Simulation summary

NaTlGeF6 in F-43m by PET-MAD-S 1.6 (machine-learned potential) → lowest zone-centre optic mode frequency (negative when imaginary) 73.92 cm-1
Ti4MoIr3 in I4/mmm by PBEsol → formation energy per atom -0.8 eV per atom
Ta4Os2NiPdSn4 in I-4, +3% biaxial strain in the (001) plane by r2SCAN+rVV10 (remark: doubtful) → directionally averaged hole effective mass (harmonic mean) 0.463 mₑ
GeH2I2 in C2/m by HSE06 → computed E_gap 2.8 eV